1. Y5Si2Sb in I4/mcm, 121Sb Mössbauer spectrum: r2SCAN δIS (Sb, rel. to InSb) 1.76 mm/s, quadrupole coupling eQV_zz at the Sb site -1.18 mm/s, main component Vzz of the EFG tensor at Sb 2.68 ×10²¹ V/m², (Vxx − Vyy)/Vzz at the Sb site 0.00
2. Ni13Al4Sb2Si2O28 in C2/m, recoil-free γ-ray resonance absorption by antimony-121: r2SCAN δIS (Sb, rel. to InSb) 6.91 mm/s, quadrupole coupling eQV_zz at the Sb site 2.79 mm/s, main component Vzz of the EFG tensor at Sb -6.36 ×10²¹ V/m², (Vxx − Vyy)/Vzz at the Sb site 0.87
3. CdAlSbPo in R3m, recoil-free γ-ray resonance absorption by antimony-121: r²SCAN+rVV10 δIS (Sb, rel. to InSb) 1.17 mm/s, quadrupole coupling eQV_zz at the Sb site 1.54 mm/s, main component Vzz of the EFG tensor at Sb -3.51 ×10²¹ V/m², (Vxx − Vyy)/Vzz at the Sb site 0.00
4. Pd8PtSb2 in C2/m, 121Sb Mössbauer spectrum: r2SCAN δIS (Sb, rel. to InSb) 1.12 mm/s, quadrupole coupling eQV_zz at the Sb site -3.71 mm/s, main component Vzz of the EFG tensor at Sb 8.46 ×10²¹ V/m², (Vxx − Vyy)/Vzz at the Sb site 0.88
5. CuZn2SbSe4 in I-42m, 121Sb Mössbauer spectrum: r²SCAN+rVV10 δIS (Sb, rel. to InSb) -8.02 mm/s, quadrupole coupling eQV_zz at the Sb site 2.35 mm/s, main component Vzz of the EFG tensor at Sb -5.37 ×10²¹ V/m², (Vxx − Vyy)/Vzz at the Sb site 0.00
6. Hf2FeSb in P21/m, 121Sb Mössbauer spectrum: r2SCAN δIS (Sb, rel. to InSb) 2.19 mm/s, quadrupole coupling eQV_zz at the Sb site -1.47 mm/s, main component Vzz of the EFG tensor at Sb 3.35 ×10²¹ V/m², (Vxx − Vyy)/Vzz at the Sb site 0.88
7. Mo2SbS2 in P21/m, recoil-free γ-ray resonance absorption by antimony-121: r2SCAN δIS (Sb, rel. to InSb) -0.01 mm/s, quadrupole coupling eQV_zz at the Sb site -14.86 mm/s, main component Vzz of the EFG tensor at Sb 33.9 ×10²¹ V/m², (Vxx − Vyy)/Vzz at the Sb site 0.32
8. Pd3InSb2 in Cmcm, recoil-free γ-ray resonance absorption by antimony-121: r2SCAN δIS (Sb, rel. to InSb) 0.07 mm/s, quadrupole coupling eQV_zz at the Sb site -0.98 mm/s, main component Vzz of the EFG tensor at Sb 2.24 ×10²¹ V/m², (Vxx − Vyy)/Vzz at the Sb site 0.73
9. Li2LaSbSe4 in Imma, 121Sb Mössbauer spectrum: r²SCAN+rVV10 δIS (Sb, rel. to InSb) -8.28 mm/s, quadrupole coupling eQV_zz at the Sb site 0.54 mm/s, main component Vzz of the EFG tensor at Sb -1.24 ×10²¹ V/m², (Vxx − Vyy)/Vzz at the Sb site 0.37
10. Ba2Au4Ga3Sb in P-4m2, recoil-free γ-ray resonance absorption by antimony-121: r2SCAN δIS (Sb, rel. to InSb) -0.62 mm/s, quadrupole coupling eQV_zz at the Sb site 5.55 mm/s, main component Vzz of the EFG tensor at Sb -12.7 ×10²¹ V/m², (Vxx − Vyy)/Vzz at the Sb site 0.00
11. YGeSbO5 in Pbca, recoil-free γ-ray resonance absorption by antimony-121: r2SCAN δIS (Sb, rel. to InSb) -5.48 mm/s, quadrupole coupling eQV_zz at the Sb site 14.92 mm/s, main component Vzz of the EFG tensor at Sb -34.0 ×10²¹ V/m², (Vxx − Vyy)/Vzz at the Sb site 0.04
12. Cu3SbS4 in P-43m, recoil-free γ-ray resonance absorption by antimony-121: r2SCAN δIS (Sb, rel. to InSb) -1.69 mm/s, quadrupole coupling eQV_zz at the Sb site 0.00 mm/s
13. Au6Ga2Sb in C2/m, recoil-free γ-ray resonance absorption by antimony-121: r2SCAN δIS (Sb, rel. to InSb) -2.14 mm/s, quadrupole coupling eQV_zz at the Sb site 7.48 mm/s, main component Vzz of the EFG tensor at Sb -17.1 ×10²¹ V/m², (Vxx − Vyy)/Vzz at the Sb site 0.05
14. ordered Sr2Sb0.5As0.5 in P4/mmm, recoil-free γ-ray resonance absorption by antimony-121: r²SCAN+rVV10 δIS (Sb, rel. to InSb) 1.54 mm/s, quadrupole coupling eQV_zz at the Sb site -0.09 mm/s, main component Vzz of the EFG tensor at Sb 0.21 ×10²¹ V/m², (Vxx − Vyy)/Vzz at the Sb site 0.00
15. half-Heusler LiCdSb, recoil-free γ-ray resonance absorption by antimony-121: r²SCAN+rVV10 δIS (Sb, rel. to InSb) 1.30 mm/s, quadrupole coupling eQV_zz at the Sb site 0.00 mm/s
16. RbNa2SbS4 in I-42m, 121Sb Mössbauer spectrum: r²SCAN+rVV10 δIS (Sb, rel. to InSb) 2.87 mm/s, quadrupole coupling eQV_zz at the Sb site -0.40 mm/s, main component Vzz of the EFG tensor at Sb 0.90 ×10²¹ V/m², (Vxx − Vyy)/Vzz at the Sb site 0.00